First-principles data

[ωB97M-V/SMD//B3LYP-D4] cleavage of the Si–H bond in the Si(GeH3)2(SiH3)–H cluster model of SiGe by HF2⁻ in aqueous solution, plus 3 explicit H2O, etchant conc. 1 M, proceeding associatively (remark: this method missed its lab check): Gibbs energy barrier at 25 °C (largest rise from the reactants or any minimum reached first) = 86.6 kJ/mol, log10 of the Eyring rate per bond in s⁻¹ (25 °C, 1 mol/L of etchant) = -2.4, log10 of the second-order Eyring rate constant per bond in L mol⁻¹ s⁻¹ (25 °C, dilute limit) = -2.4
[ωB97M-V/SMD//B3LYP-D4] aqueous cleavage of the B-O bond of B(OH)2-OSi(OH)3 (a cluster model of borosilicate glass) by water (helped by H2PO4⁻), plus 3 explicit H2O, etchant conc. 1 M, proceeding associatively (remark: this method missed its lab check): Gibbs energy barrier at 25 °C (largest rise from the reactants or any minimum reached first) = 32.1 kJ/mol, log10 of the Eyring rate per bond in s⁻¹ (25 °C, 1 mol/L of etchant) = 7.2, log10 of the second-order Eyring rate constant per bond in L mol⁻¹ s⁻¹ (25 °C, dilute limit) = 7.2
[DLPNO-CCSD(T)/CBS//B3LYP-D4 plus ωB97M-V/SMD solvation] aqueous-phase reaction of F⁻ with Si(OH)F2-SiH3 (Si cluster model) that breaks the Si-Si bond, plus 3 explicit H2O, etchant conc. 1 M, proceeding associatively (remark: this method missed its lab check): Gibbs energy barrier at 25 °C (largest rise from the reactants or any minimum reached first) = 75.2 kJ/mol, log10 of the Eyring rate per bond in s⁻¹ (25 °C, 1 mol/L of etchant) = -0.4
[r2SCAN-D4/SMD//B3LYP-D4] Si–N bond cleavage in the silicon nitride cluster model SiF3-N(SiH3)2 by HF with H3PO4 in aqueous solution, with 3 extra waters treated explicitly, 1 mol L⁻¹ preassembled etchant, via an associative path other than the lowest path identified (remark: this method missed its lab check; ωB97M-V's Si-N barriers are far below those from measured etch rates): Gibbs energy barrier at 25 °C (largest rise from the reactants or any minimum reached first) = 46.8 kJ/mol
[DLPNO-CCSD(T)/CBS//B3LYP-D4 plus ωB97M-V/SMD solvation] the aqueous cleavage of the Si-N bond of Si(NHSiH3)2F-NHSiH3 (a cluster model of silicon nitride) by acid hydrolysis with H3O⁺, 3 further explicit waters, etchant at 1 mol/L, an alternative to the lowest path found, associative path (remark: this method missed its lab check; ωB97M-V's Si-N barriers are far below those from measured etch rates): Gibbs energy barrier at 25 °C (largest rise from the reactants or any minimum reached first) = 51.4 kJ/mol
[LC-ωPBE-D3(BJ)/SMD//B3LYP-D4] wet-chemical oxidation of the silicon–germanium bond in SiH3–GeH3 (SiGe cluster model) by aqueous peracetic acid, one-step oxidation, [etchant] = 1 M, 3 extra explicit H2O (remark: this method missed its lab check; ωB97M-V's barriers for Ge and SiGe are far above those from measured etch rates): Gibbs energy barrier at 25 °C (largest rise from the reactants or any minimum reached first) = 133.1 kJ/mol, log10 of the Eyring rate per bond in s⁻¹ (25 °C, 1 mol/L of etchant) = -10.5
[LC-ωPBE-D3(BJ)/SMD//B3LYP-D4] the aqueous cleavage of the Ge-O bond of Ge(OH)3-OSiH3 (a cluster model of SiGe's oxide) by HF, 3 further explicit waters, etchant at 1 mol/L, associative path (remark: this method missed its lab check): Gibbs energy barrier at 25 °C (largest rise from the reactants or any minimum reached first) = 38.1 kJ/mol, log10 of the Eyring rate per bond in s⁻¹ (25 °C, 1 mol/L of etchant) = 6.1
[ωB97M-V/C-PCM//B3LYP-D4] aqueous cleavage of the Ga-O bond of Ga(OH)2(H2O)-OSn(OH)3 (a cluster model of an oxide of In, Ga, Zn or Sn, such as IGZO or ITO) by H2O2 (keeping its O-O bond), microsolvated by 3 extra waters, 1 mol/L etchant, metal binds the entering ligand first (remark: this method missed its lab check; the metal has fewer neighbors than in many solids, so may react far more easily than its film; the metal may hold too few waters; ωB97M-V's barriers on metals are below measured ones; forms with a further bridge, which can be much lower, were left out): Gibbs energy barrier at 25 °C (largest rise from the reactants or any minimum reached first) = 66.8 kJ/mol, log10 of the Eyring rate per bond in s⁻¹ (25 °C, 1 mol/L of etchant) = 1.1
[ωB97M-V/C-PCM//B3LYP-D4] the aqueous cleavage of the Ga-N bond of [Ga(OH)3-NH2]⁻ (a cluster model of GaN in an alkali) by H3PO4, 3 further explicit waters, etchant at 1 mol/L, a path on which the metal first binds the new group (remark: this method missed its lab check; the metal has fewer neighbors than in many solids, so may react far more easily than its film; the metal may hold too few waters; ωB97M-V's barriers on metals are below measured ones): Gibbs energy barrier at 25 °C (largest rise from the reactants or any minimum reached first) = 21.5 kJ/mol, log10 of the Eyring rate per bond in s⁻¹ (25 °C, 1 mol/L of etchant) = 9.0
[LC-ωPBE-D3(BJ)/SMD//B3LYP-D4] the aqueous cleavage of the Si-O bond of Si(OSiH3)2(OH)-OSiH3 (a cluster model of SiO2) by HCl, 3 further explicit waters, etchant at 1 mol/L, its parts already together, direct path with no adduct (remark: this method missed its lab check): Gibbs energy barrier at 25 °C (largest rise from the reactants or any minimum reached first) = 89.5 kJ/mol, log10 of the Eyring rate per bond in s⁻¹ (25 °C, 1 mol/L of preassociated etchant) = -2.9
[ωB97M-V/SMD//B3LYP-D4] aqueous reaction of H2SO4 with B(OH)2-OSi(OH)3 (a model cluster for borosilicate glass) that breaks the B–O bond, with 3 extra waters treated explicitly, 1 mol L⁻¹ preassembled etchant, via an associative path other than the lowest path identified (remark: this method missed its lab check): Gibbs energy barrier at 25 °C (largest rise from the reactants or any minimum reached first) = 60.7 kJ/mol
[ωB97M-V/SMD//B3LYP-D4] breaking of the Si-O bond of Si(OH)3-OH by acid hydrolysis with H3O⁺ as the aqueous etchant, plus 3 explicit H2O, etchant conc. 1 M, proceeding associatively (remark: this method missed its lab check; probably too high, as the hydronium must stay beside the bond): Gibbs energy barrier at 25 °C (largest rise from the reactants or any minimum reached first) = 67.1 kJ/mol, log10 of the Eyring rate per bond in s⁻¹ (25 °C, 1 mol/L of etchant) = 1.0, log10 of the second-order Eyring rate constant per bond in L mol⁻¹ s⁻¹ (25 °C, dilute limit) = 1.0
[r2SCAN-D4/SMD//B3LYP-D4] HF2⁻-induced Si–C bond scission in Si(OH)3–CH3 (low-k OSG cluster model) in aqueous solution, plus 3 explicit H2O, etchant conc. 1 M, proceeding associatively (remark: this method missed its lab check; B3LYP-D4 and ωB97M-V disagree, so the saddle may be misplaced): Gibbs energy barrier at 25 °C (largest rise from the reactants or any minimum reached first) = 139.2 kJ/mol, log10 of the Eyring rate per bond in s⁻¹ (25 °C, 1 mol/L of etchant) = -11.6
[ωB97M-V/C-PCM//B3LYP-D4] aqueous cleavage of the Sb-O bond of Sb(OH)2-OSb(OH)2 (a cluster model of the native oxide of a III-V compound of Sb) by HF2⁻, microsolvated by 3 extra waters, 1 mol/L etchant, associative route, not the most favorable path found (remark: this method missed its lab check; rough, as a constrained structure stands in for a saddle): Gibbs energy barrier at 25 °C (largest rise from the reactants or any minimum reached first) = 29.4 kJ/mol
[r2SCAN-D4/SMD//B3LYP-D4] aqueous-phase rupture of the Ge–O linkage in Ge(OH)3-OSi(OH)3, a cluster mimicking the oxide on SiGe, by HF in the presence of H3O⁺, 1 M pre-complexed etchant, +3 explicit H2O, associative route (remark: this method missed its lab check): Gibbs energy barrier at 25 °C (largest rise from the reactants or any minimum reached first) = 26.1 kJ/mol, log10 of the Eyring rate per bond in s⁻¹ (25 °C, 1 mol/L of preassociated etchant) = 8.2
[ωB97M-V/C-PCM//B3LYP-D4] aqueous cleavage of the Si-O bond of Si(OCH3)2(CH=CH2)-OCH3 by OH⁻, plus 3 explicit H2O, etchant conc. 1 M, proceeding associatively (remark: this method missed its lab check): Gibbs energy barrier at 25 °C (largest rise from the reactants or any minimum reached first) = 74.2 kJ/mol, log10 of the Eyring rate per bond in s⁻¹ (25 °C, 1 mol/L of etchant) = -0.2
[PBE0-D3(BJ)/SMD//B3LYP-D4] aqueous Si(GeH3)2(OH)-GeH3 + HF reaction (Si–Ge cleavage, SiGe cluster model), plus 3 explicit H2O, etchant conc. 1 M, proceeding associatively (remark: this method missed its lab check; ωB97M-V's barriers for Ge and SiGe are far above those from measured etch rates): Gibbs energy barrier at 25 °C (largest rise from the reactants or any minimum reached first) = 78.3 kJ/mol, log10 of the Eyring rate per bond in s⁻¹ (25 °C, 1 mol/L of etchant) = -0.9
[LC-ωPBE-D3(BJ)/SMD//B3LYP-D4] breaking of the Si–N linkage by the HF2⁻ ion in water for hydrogen-rich nitride or polysilazane modeled as the SiH(NH2)2-NHSiH3 cluster, microsolvated by 3 extra waters, 1 mol/L etchant, associative route, not the most favorable path found (remark: this method missed its lab check; ωB97M-V's Si-N barriers are far below those from measured etch rates): Gibbs energy barrier at 25 °C (largest rise from the reactants or any minimum reached first) = 83.5 kJ/mol
[ωB97M-V/SMD//B3LYP-D4] the aqueous cleavage of the Si-O bond of SiF3-OSO2OH (a cluster model of SiO2 in sulfuric acid) by water, 3 further explicit waters, in pure water, associative path (remark: this method missed its lab check): Gibbs energy barrier at 25 °C (largest rise from the reactants or any minimum reached first) = 15.9 kJ/mol, log10 of the Eyring rate per bond in s⁻¹ (25 °C, in pure water) = 10.0
[r2SCAN-D4/SMD//B3LYP-D4] the aqueous cleavage of the Si-H bond of Si-H at a corner of a ten-atom cage cut from silicon and capped with H, as on a (111) face (a cluster model of silicon) by water, 3 further explicit waters, in pure water, associative path (remark: this method missed its lab check): Gibbs energy barrier at 25 °C (largest rise from the reactants or any minimum reached first) = 125.1 kJ/mol, log10 of the Eyring rate per bond in s⁻¹ (25 °C, in pure water) = -9.1
[ωB97M-V/C-PCM//B3LYP-D4] aqueous cleavage of the Si-Ge bond of Si(OSiH3)(GeH3)2-GeH3 (a cluster model of SiGe under its native oxide) by F⁻, plus 3 explicit H2O, etchant conc. 1 M, proceeding associatively (remark: this method missed its lab check; ωB97M-V's barriers for Ge and SiGe are far above those from measured etch rates): Gibbs energy barrier at 25 °C (largest rise from the reactants or any minimum reached first) = 59.0 kJ/mol, log10 of the Eyring rate per bond in s⁻¹ (25 °C, 1 mol/L of etchant) = 2.5
[LC-ωPBE-D3(BJ)/SMD//B3LYP-D4] Si–N bond cleavage by HF together with H3O⁺ in the silicon nitride cluster model Si(NHSiH3)2F-NHSiH3 in aqueous solution, 1 M pre-complexed etchant, +3 explicit H2O, associative route (remark: this method missed its lab check; ωB97M-V's Si-N barriers are far below those from measured etch rates): Gibbs energy barrier at 25 °C (largest rise from the reactants or any minimum reached first) = 43.8 kJ/mol, log10 of the Eyring rate per bond in s⁻¹ (25 °C, 1 mol/L of preassociated etchant) = 5.1
[ωB97M-V/C-PCM//B3LYP-D4] the aqueous cleavage of the Si-O bond of Si(OH)3-OSiH3 (a cluster model of SiO2) by water, 1 further explicit water, in pure water, associative path (remark: this method missed its lab check): Gibbs energy barrier at 25 °C (largest rise from the reactants or any minimum reached first) = 117.2 kJ/mol, log10 of the Eyring rate per bond in s⁻¹ (25 °C, in pure water) = -7.7
[ωB97M-V/C-PCM//B3LYP-D4] aqueous Hf(OH)2F-OHf(OH)3 + H3PO4 reaction (Hf–O cleavage, HfO2 cluster model), explicit solvation by 3 extra H2O, etchant conc. 1 M, alternate mechanism to the lowest found, via initial addition of the new ligand to the metal (remark: this method missed its lab check; the vibrations don't confirm a saddle; the metal has fewer neighbors than in many solids, so may react far more easily than its film; the metal may hold too few waters; ωB97M-V's barriers on metals are below measured ones; forms with a further bridge, which can be much lower, were left out): Gibbs energy barrier at 25 °C (largest rise from the reactants or any minimum reached first) = 116.7 kJ/mol